DFT results

| Formula | Symmetry | Method | Mean atomic volume [Å^3/atom] |
|---|---|---|---|
| tetragonal Pt₂CuIn | P4/mmm | HSE | 15.5 |
| AuThN | P4/nmm | r²SCAN | 20.3 |
| K2PdAs2 | Cmcm | r²SCAN+rVV10 | 27.4 |
| tetragonal LiGaTe₂ | P4̄m2 | r²SCAN+rVV10 | 29.1 |